First-principles data

compound & case & method & remark & result \\
\hline
vacancy-compensated Mg-doped Pca2₁ HfO2, Mg on 3.12% of cation sites and vacancies on 1.56% of O sites & ε = +1% (biaxial), (001) film, Hf31MgO63 SQS supercell, uniform P reversal, oxygen moving across the cation planes via a Pbcm structure & r²SCAN & not checked against measurements & switching barrier 177.2 meV per formula unit; energy of the reversed state relative to the start, with the dopants left in place 0.0 meV per formula unit; spontaneous polarization (half the charge switched along c) 69.4 μC/cm² \\
Mg-Nb co-doped wurtzite GaN with 4.17% Mg and 2.08% Nb on the cation sites & 0 GPa, one Ga45Mg2NbN48 quasirandom supercell, lowest of the unconstrained ferroelectric switching paths found, 48 formula units & LDA & not checked against measurements & switching barrier 114.8 meV per formula unit \\
In-doped wurtzite AlN with In on 8.33% of cation sites & film orientation (0001), +2% biaxial strain, single quasi-random Al44In4N48 supercell, lowest unconstrained path located for switching 48 formula units & r²SCAN & not checked against measurements & switching barrier 82.6 meV per formula unit \\
Be/O co-substituted wurtzite AlN (4.17% of cation sites Be, 4.17% of anion sites O) & 0 GPa, one Al46Be2N46O2 quasirandom supercell, lowest of the unconstrained ferroelectric switching paths found, 48 formula units & LDA & not checked against measurements & switching barrier 92.8 meV per formula unit \\